HSE06 ΔSCF run on HfO2 on Ga-terminated GaAs(001), O atom (bonded to 3 Hf at 2.04 to 2.12 Å; 5.9 Å into the amorphous HfO2 from the interface) in a stack (remark: atoms' shifts narrowly missed their lab check; one small model of the interface) finished: core-level O 1s binding-energy shift (relative to the mean line inside the amorphous HfO2) = -0.37 eV
PBEsol ΔSCF on r2SCAN geometries run on zinc-blende Si₀.₅Ge₀.₅ [F4̄3m], complex of H in an interstitial position and O in an interstitial position, an ordered alloy, charge +1, atom: O with 1 H at 0.98 Å, 1 Si at 1.73 Å and 1 Ge at 1.94 Å, part of the defect (remark: such values missed their lab check; one k-point can split like atoms by about 0.3 eV) finished: core-level O 1s binding-energy shift (relative to interstitial O at charge 0) = 2.78 eV
r2SCAN ΔSCF on HSE06 geometries run on a-Hf₀.₅Zr₀.₅O₂/a-SiO₂ stack, O atom (bonded to 1 Si at 1.65 Å and 2 Hf at 2.07 to 2.27 Å; 0.1 Å into the amorphous SiO2 from the interface) in a stack (remark: atoms' shifts narrowly missed their lab check; one small model of the interface; includes this model's interface dipole) finished: core-level O 1s binding-energy shift (relative to the mean line inside the amorphous Hf0.5Zr0.5O2) = 1.06 eV
r2SCAN ΔSCF run on InGaZnO₄ quenched into the amorphous state at 3 K ps⁻¹, O atom (neighbours In at 2.02 Å (which has 5 O), In at 2.05 Å (5 O), In at 2.17 Å (5 O); 2.24 Å from the defect) at an O vacancy (charge +2; the missing O was bonded to 3 In; nearest metals In at 2.3 Å, In at 2.6 Å, In at 2.7 Å, Ga at 2.8 Å and Ga at 3.1 Å) (remark: not checked against measurements; a learned potential made the glass; without the cell's charged background, about 0.2 eV higher per unit of positive charge) finished: core-level O 1s binding-energy shift (relative to its element's mean in the defect-free film) = -0.11 eV